Computed values

According to MACE-MPA-0 (machine-learned potential), NbAuIn2 in P4/mmm has a volume of 19.6 Å³ per atom.
At the rMS-RPBEl level, Si2GeAl in Cm shows a volume of 16.9 Å³ per atom.